DFT results

Task: estimate the PBE result for CoAg (R-3m) (at 9 GPa).
Answer: total density of states (TDOS) at EF 1.009 states/eV per atom, Fermi-surface average of vF 3.576 10⁵ m/s, spin polarization ratio near the Fermi energy -71.90 % and highest spin moment of any atom 1.752 Bohr magnetons

Task: estimate the PBEsol result for CdCu3O4 (Pm).
Answer: total density of states (TDOS) at EF 0.623 states/eV per atom

Q: What does PW91 give for Sn (Pm-3m) (at 0.5 GPa)?
A: The total density of states (TDOS) at EF is 0.596 states/eV per atom.

Task: estimate the r2SCAN result for NbV3C4 (Pm-3m).
Answer: total density of states (TDOS) at EF 0.536 states/eV per atom, arithmetic mean of the Voigt and Reuss shear moduli 222.4 GPa, Young's modulus E in the Hill approximation 539.2 GPa, elastic stiffness coefficient c11 659.9 GPa, elastic stiffness coefficient c12 138.7 GPa and elastic stiffness coefficient c44 200.0 GPa

Task: estimate the PBEsol result for VWO5 (I4mm).
Answer: total density of states (TDOS) at EF 0.316 states/eV per atom

When SrRuO3 (perovskite, Pnma) is measured, the ordered moment is 1.4 μB (for Ru, neutron diffraction).
Task: estimate the PBEsol result for cubic SrRuO3 (Pm-3m).
Answer: total density of states (TDOS) at EF 0.572 states/eV per atom, spin polarization ratio near the Fermi energy 8.64 % and highest spin moment of any atom 0.925 Bohr magnetons

Q: What does r2SCAN give for Sr2Mn2ZnAs3 (I4mm) (remark: not the ground state)?
A: The total density of states (TDOS) at EF is 0.418 states/eV per atom, the spin polarization ratio near the Fermi energy is -12.77 % and the highest spin moment of any atom is 3.300 Bohr magnetons.

Task: estimate the r2SCAN+rVV10 result for Ta4C3N (Fmm2).
Answer: total density of states (TDOS) at EF 0.590 states/eV per atom